Crystal; Symmetry; System; Method; Remark; Result
Ge; #227; Co_Ge at the perfect screw dislocation, Burgers vector 1/2⟨110⟩, line along ⟨110⟩, core structure: glide set, reconstructed with a double period, one defect per 16.1 Å of line; r2SCAN; -; "shortest bond length of Co at the dislocation core in the -1 charge state 2.34 angstrom; Loewdin partial charge of the cobalt atom at the dislocation core, for overall defect charge -1 0.68 e; Hirshfeld magnetic moment of Co at the dislocation core in charge state -1 1.66 μB; distance from the dislocation core center to the most stable site, q = -1 2.9 angstrom; percentage excess in Voronoi volume, in the pristine core, at its preferred site in charge state -1 5.4 %"
monoclinic ZrO₂; -; lanthanum on the zirconium site complexed with fluorine on the oxygen site, charge 0, on the O site with 3 Zr at 2.05 to 2.16 Å, atom: O with 2 Zr at 1.99 to 2.11 Å and 1 La at 2.25 Å, 2.3 Å from the defect; r2SCAN; -; "O Bader charge q (ground state) -1.29 e; change in O Bader charge relative to the perfect crystal 0.01 e"
CHCCHCHC* dissociating to CCHCHCC* + H* on Al/Cu-terminated η2-CuAl(001) (b < c < a); -; -; r²SCAN+rVV10//rev-vdW-DF2; not checked against measurements; reaction energy E_rxn, non-interacting separate adsorbates 0.33 eV
the reaction CH3NH2* → CH3* + NH2* on Al-terminated D023-ZrAl3(110); -; -; r²SCAN+rVV10//rev-vdW-DF2; the same calculation in rev-vdW-DF2 missed its lab check; "E_a from the adsorbed reactant 1.72 eV; saddle-point energy with respect to the gaseous reactant 0.46 eV"